Simulation summary

Within DFT (PBEsol), the (10-10) surface of Mo2FeRbO8 (P-3) (4.9 Å thick film) (remark: not the ground state) is found to have a magnetic moment per atom of 0.25 μ_B/atom. Within optPBE-vdW, the (110) surface of CoMn2Cr (P4/mmm) (6.0 Å thick film) (remark: doubtful) is found to have a magnetic moment per atom of 1.15 μ_B/atom.